First-principles data

KNa$_{2}$AcI$_{6}$ (R3, rhombohedral) / r2SCAN+rVV10 / ΔE$_{f}$: -1.6 eV per atom
Sc$_{4}$CBi$_{2}$ (I4/mmm, tetragonal) / r2SCAN / ΔE$_{f}$: -0.8 eV per atom
CoFeF$_{4}$ (Pnc2, orthorhombic) / r2SCAN+U / ΔE$_{f}$: -2.4 eV per atom
Ca3Ni2Sn7 (Cmmm) / r2SCAN / ΔE$_{f}$: -0.4 eV per atom
KPd(SO$_{4}$)$_{2}$ (C2/m, monoclinic) / r2SCAN / ΔE$_{f}$: -1.4 eV per atom
Li$_{2}$AgCl$_{3}$ (Fdd2, orthorhombic) / r2SCAN / ΔE$_{f}$: -1.6 eV per atom
AlPO$_{4}$·2H$_{2}$O (P2$_{1}$/c, monoclinic) / r2SCAN / ΔE$_{f}$: -2.0 eV per atom [experimental value: AlPO4(H2O)2 (orthorhombic, Pbca): formation enthalpy -2.032 eV/atom (298.15 K)]
La$_{2}$Ni$_{3}$Sb$_{4}$ (P-4m2, tetragonal) / r2SCAN / ΔE$_{f}$: -0.8 eV per atom
Tl$_{3}$NpV$_{2}$S$_{6}$ (C2/m, monoclinic) / r2SCAN / ΔE$_{f}$: -1.1 eV per atom
Hf(HPO3)2 (P-3) / r2SCAN+rVV10 / ΔE$_{f}$: -2.4 eV per atom
Rb$_{2}$Pa$_{2}$NpSe$_{6}$ (C2/m, monoclinic) / r2SCAN+rVV10 / ΔE$_{f}$: -1.6 eV per atom
ErYNCl$_{3}$ (C2/m, monoclinic) / r2SCAN+rVV10 / ΔE$_{f}$: -2.5 eV per atom
BaLaAu$_{3}$ (Cmcm, orthorhombic) / r2SCAN / ΔE$_{f}$: -0.9 eV per atom
Mg$_{2}$Ir$_{3}$Sn (R-3m, rhombohedral) / r2SCAN / ΔE$_{f}$: -0.2 eV per atom
Y$_{2}$Ag$_{2}$Zn$_{3}$ (C2/m, monoclinic) / r2SCAN / ΔE$_{f}$: -0.3 eV per atom
NbPd2Cu (I4/mmm) / r2SCAN / ΔE$_{f}$: -0.3 eV per atom
Ta6V3Co3C2 (Imm2) / r2SCAN / ΔE$_{f}$: -0.4 eV per atom
Ta$_{2}$Mn$_{3}$Fe (P6$_{3}$/mmc, hexagonal) / r2SCAN / ΔE$_{f}$: -0.1 eV per atom
Ba$_{2}$PdCmO$_{6}$ (Fm-3m, cubic) / r2SCAN / ΔE$_{f}$: -2.4 eV per atom
C11H17ClPd (P-1) / r2SCAN+rVV10 / ΔE$_{f}$: -0.1 eV per atom
NaTlCaCl$_{4}$ (Imma, orthorhombic) / r2SCAN+rVV10 / ΔE$_{f}$: -2.1 eV per atom
Rb$_{3}$NaOs$_{2}$O$_{8}$ (P-3m1, trigonal) / r2SCAN / ΔE$_{f}$: -1.5 eV per atom
Ba$_{3}$Ag$_{4}$In$_{4}$ (Immm, orthorhombic) / r2SCAN / ΔE$_{f}$: -0.4 eV per atom
Pd$_{2}$AgAu (P4/mmm, tetragonal) / r2SCAN / ΔE$_{f}$: -0.1 eV per atom
TlAgNpCl$_{6}$ (P-31c, trigonal) / r2SCAN+U / ΔE$_{f}$: -1.6 eV per atom
SrCa2SnSe4 (P2/m) / r2SCAN+rVV10 / ΔE$_{f}$: -1.8 eV per atom
Li$_{2}$CuFeO$_{4}$ (P2/m, monoclinic) / r2SCAN+U / ΔE$_{f}$: -1.6 eV per atom
MnRh$_{4}$AuGa$_{2}$ (P4/mmm, tetragonal) / r2SCAN / ΔE$_{f}$: -0.4 eV per atom
V4AlC2P (P-6m2) / r2SCAN / ΔE$_{f}$: -0.7 eV per atom
CsTlAg$_{2}$Br$_{4}$ (I222, orthorhombic) / r2SCAN+rVV10 / ΔE$_{f}$: -0.9 eV per atom
Nd$_{5}$Fe$_{2}$B$_{6}$ (R-3m, rhombohedral) / r2SCAN / ΔE$_{f}$: -0.4 eV per atom
Ce$_{2}$TaIr$_{4}$Si$_{3}$ (P-4m2, tetragonal) / r2SCAN / ΔE$_{f}$: -1.0 eV per atom